orthorhombic La2Ir2Ni (space group Immm); MACE-MPA-0 (machine-learned potential); formation energy from the elements -0.6 eV/atom
triclinic ordered MgAl1.5Ga0.5S2Se2 (space group P1); PET-OMAD-S (machine-learned potential); formation energy from the elements -1.0 eV/atom
orthorhombic Mg2InPN4 (space group Pmn21); DFT (LDA) (remark: doubtful: it includes the strain energy of another functional's geometry); formation energy from the elements -1.0 eV/atom
tetragonal Zr4Pd4In2BiSb (space group I-4); DFT-PBEsol; formation energy from the elements -0.7 eV/atom
orthorhombic VW4Sn (space group Amm2); PET-MAD-S 1.6 (machine-learned potential); formation energy from the elements 0.3 eV/atom
orthorhombic ordered Mg0.5Zn0.5GaAlO4 (space group Imm2); SevenNet-0 (machine-learned potential); formation energy from the elements -2.4 eV/atom
monoclinic ordered InSe0.25S1.75 (space group Cm); r2SCAN+D3(BJ); formation energy from the elements -0.6 eV/atom
trigonal Ru7Ir5 (space group P3m1); PET-MAD-S 1.6 (machine-learned potential); formation energy from the elements 0.0 eV/atom
Mo2IrPt5 (space group Amm2); revTPSS (remark: doubtful: it includes the strain energy of another functional's geometry); formation energy from the elements -0.2 eV/atom
monoclinic BeGaSiN3 (space group Cc); DFT (r2SCAN); formation energy from the elements -1.1 eV/atom
orthorhombic V2Pd3Au3 (space group Fmmm); DFT-PBEsol; formation energy from the elements -0.1 eV/atom
Sr4Ag4TeS3Br4 (space group I4mm); DFT-PBEsol; formation energy from the elements -1.2 eV/atom
LiBiF4 (space group I41/a); r2SCAN+D4; formation energy from the elements -2.8 eV/atom
trigonal ordered Sr0.5Ca0.5ZnSn (space group P3m1); DFT-PBEsol; formation energy from the elements -0.5 eV/atom
tetragonal Y3Rh2In (space group P4/mmm); DFT (r2SCAN); formation energy from the elements -0.8 eV/atom
trigonal Sn3As2S6 (space group P-3); MACE-MPA-0 (machine-learned potential); formation energy from the elements -0.2 eV/atom
monoclinic ScZrCoSi2 (space group C2/m); MACE-MPA-0 (machine-learned potential); formation energy from the elements -0.9 eV/atom
triclinic Ag2CdSiSTe3 (space group P1); hybrid DFT (HSE06); formation energy from the elements -0.3 eV/atom
orthorhombic CN (space group Pnnm); vdW-DF3-opt1 (remark: doubtful: it includes the strain energy of another functional's geometry); formation energy from the elements 0.2 eV/atom
rhombohedral SrPd2Al (space group R-3m); hybrid DFT (HSE06) (remark: doubtful: it includes the strain energy of another functional's geometry); formation energy from the elements -0.9 eV/atom
monoclinic Hf2Co4Ga3 (space group C2/m); DFT-PBEsol; formation energy from the elements -0.4 eV/atom
orthorhombic Fe3CoPtNi3 (space group Fmmm); DFT-PBEsol; formation energy from the elements -0.1 eV/atom
orthorhombic ZrTi2Ni4Si4 (space group Immm); BEEF-vdW (remark: doubtful: it includes the strain energy of another functional's geometry); formation energy from the elements -0.8 eV/atom
monoclinic ScAsS3 (space group P21/m); r2SCAN+D3(BJ); formation energy from the elements -1.2 eV/atom